Calculated properties

r2SCAN+U gives BaMnF6 (R-3m) a mh* (ab plane) of 3.7 mₑ and a hole effective mass along the c axis of 11 mₑ.
r2SCAN meta-GGA gives GeMg6Sn2 (No. 71) a hole effective mass along [100] of 0.16 mₑ, a hole eff. mass (b direction) of 0.34 mₑ and a hole effective mass along the c axis of 0.83 mₑ.
r2SCAN+U predicts that CrLaMgO6Sn (No. 7) has a valence-band hole effective mass at an angle of 23° to the reciprocal axis a* of 3.0 mₑ, a hole eff. mass (b direction) of 3.0 mₑ and a hole effective mass at 3° from [10−1] of 4.0 mₑ.
r2SCAN meta-GGA gives BiErO4 (No. 15) a hole effective mass mh* at 14° from the (001) normal of 2.6 mₑ, a hole mass 14° off the a-axis of 3.4 mₑ and a hole eff. mass (b direction) of 5.1 mₑ.
r2SCAN+U gives NbO4V (No. 20) a hole eff. mass (b direction) of 0.87 mₑ, a hole effective mass along [100] of 0.99 mₑ and a hole effective mass along the c axis of 6.9 mₑ.
r2SCAN meta-GGA gives F6IrLiNa (No. 163) a mh* (ab plane) of 23 mₑ.
r2SCAN meta-GGA gives GaO9P3 (No. 9) a valence-band hole effective mass at an angle of 10° to the reciprocal axis a* of 3.1 mₑ, a hole eff. mass (b direction) of 12 mₑ and a m* of holes at 10° from the c-axis of 16 mₑ.
r2SCAN+U predicts that C2CdMnO6 (No. 148) has a mh* (ab plane) of 5.3 mₑ and a hole effective mass along the c axis of 18 mₑ.
r2SCAN meta-GGA predicts that SrTaO2N (C2221) has a hole effective mass along the c axis of 0.68 mₑ, a hole eff. mass (b direction) of 1.0 mₑ and a hole effective mass along [100] of 36 mₑ.
r2SCAN+rVV10 predicts that AuCu2RbS2 (No. 12) has a hole eff. mass (b direction) of 0.39 mₑ, a hole mass 18° off the a-axis of 0.70 mₑ and a hole effective mass mh* at 18° from the (001) normal of 1.6 mₑ.
r2SCAN+U+rVV10 gives Cl6CsMnMo (No. 149) a mh* (ab plane) of 11 mₑ and a hole effective mass along the c axis of 19 mₑ.
r2SCAN meta-GGA predicts that B2LaO6Sc (No. 148) has a mh* (ab plane) of 2.6 mₑ and a hole effective mass along the c axis of 3.2 mₑ.
r2SCAN+U+rVV10 predicts that Cl8MnRbZn2 (No. 2) has a valence-band hole effective mass at an angle of 21° to the reciprocal axis a* of 2.4 mₑ, a mh* (19° from b) of 3.2 mₑ and a hole effective mass at 14° from [1−11] of 5.5 mₑ.
r2SCAN+rVV10 gives C4H6HgN8 (No. 88) a mh* (ab plane) of 2.9 mₑ.
r2SCAN+rVV10 predicts that ReO2F3 (P21/c) has a hole eff. mass (b direction) of 22 mₑ, a hole effective mass at 20° from [101] of 30 mₑ and a hole effective mass at 23° from [10−1] of 38 mₑ.
r2SCAN+rVV10 predicts that C9H12N4O (No. 2) has a mh* (15° from b) of 3.5 mₑ, a hole effective mass at 26° from [1−11] of 7.3 mₑ and a hole effective mass mh* at 17° from the (001) normal of 21 mₑ.